Simulation summary

## monoclinic cesium lithium molybdenum fluoride CsLiMoF6 (C2)
r2SCAN+U shifted to the HSE06 gap results
calculated onset above band gap: 2.97 eV
onset of direct absorption at 10 per μm: 6.13 eV
direct absorption at 589 nm: 0.00 per μm
efficiency of an ideal solar cell 0.5 μm thick by direct absorption: 1.1 %